compound	space group	method	remark	mixing energy relative to AgAlS2 and AgGaS2 in the P3m1 structure [meV atom⁻¹]
Ag3AlGa2S6	No. 157	TPSS	doubtful: this method may have relaxed the cell to another structure than the given one	0.523